DFT-r2SCAN predicts that CdZr2 (I4/mmm) has a λ_ep of 0.66, a proportion of the total e-ph coupling strength λ carried by the three lowest-lying branches of 37 %, a superconducting critical temperature T_c of 3.1 K, an anisotropic superconducting transition temperature of 3.8 K, a superconducting transition temperature from the McMillan formula of 3.4 K and a critical temperature T_c estimated with the Allen–Dynes equation of 3.5 K.